{"compound": "Ba2CdAuZn4", "space_group": "Pm", "method": "GGA-PBEsol", "remark": "doubtful: it relaxed to a cell whose proportions differ from the given one's by over 8%", "N(E) within ~0.2 eV of EF [states/eV per atom]": 0.627}
{"compound": "W2GaC", "space_group": "P6_3/mmc, #194", "method": "SevenNet-0 (machine-learned potential)", "ΔEf [eV/atom]": -0.1}
{"compound": "TiMoN2", "space_group": "Pmm2, #25", "method": "PET-MAD-S 1.6 (machine-learned potential)", "modulus of rigidity (Hill average) [GPa]": 193.0, "VRH Young's modulus [GPa]": 460.6, "Poisson's ratio (Voigt–Reuss–Hill average)": 0.193, "longitudinal sound velocity vl (polycrystalline) [km/s]": 8.360, "vt (polycrystal) [km/s]": 5.154, "θD from elastic constants [K]": 790.5}
{"compound": "MgCd2Sn2Se5", "space_group": "R3m, #160", "system": "R3m order with 30% unlike pairs", "method": "r²SCAN", "ΔEf [eV/atom]": -0.7}